Computed values

1. AuLaSrSTe2 in Cmcm, No. 63, potassium on the strontium site (K_Sr), 1 in 6: optB88-vdW (remark: doubtful: it includes the strain energy of another functional's geometry) substitutional energy 2.19 eV
2. NbTiCAs in P-6m2, No. 187, antimony on the arsenic site (Sb_As) (next to 6 Ti), 1 in 8: r2SCAN substitutional energy 1.44 eV
3. VSi2 in I4/mmm, Pb substituting for Si, 1 in 18: r2SCAN substitutional energy 3.59 eV
4. monoclinic As2Se3 in P21/c, No. 14, sulfur on the selenium site (S_Se) (site 1 of 3), 1 in 24: rev-vdW-DF2 (remark: doubtful: it includes the strain energy of another functional's geometry) substitutional energy -0.25 eV
5. Mn4V3Si in R-3m, No. 166, tungsten on the vanadium site (W_V) (8-fold site), 1 in 12: PET-OMat-S (machine-learned potential) substitutional energy 0.53 eV
6. Zn5CdS2Se4 in P1, No. 1, silver on the zinc site (Ag_Zn) (site 5 of 5), 1 in 10: PBEsol substitutional energy 1.86 eV
7. Nb2AlC MAX phase in P63/mmc, Y substituting for Nb, 1 in 16: HSE06 substitutional energy 1.10 eV
8. Al2Ga3InN6 in Pmm2, No. 25, carbon on the nitrogen site (C_N) (site 2 of 4), 1 in 12: MACE-MPA-0 (machine-learned potential) substitutional energy 2.74 eV
9. ZrTiN in Pmmn, C substituting for N, 1 in 8: AM05 (remark: doubtful: it includes the strain energy of another functional's geometry) substitutional energy 1.88 eV
10. TaZrHfSi6 in P2, No. 3, lead on the tantalum site (Pb_Ta), 1 in 4: r2SCAN substitutional energy 4.80 eV
11. Hf8CN5 in P1, No. 1, phosphorus on the nitrogen site (P_N) (site 4 of 5), 1 in 10: r2SCAN+rVV10 substitutional energy 2.86 eV
12. Pd2GeSi in P4mm, No. 99, silver on the palladium site (Ag_Pd) (10-fold site), 1 in 16: r2SCAN substitutional energy 1.93 eV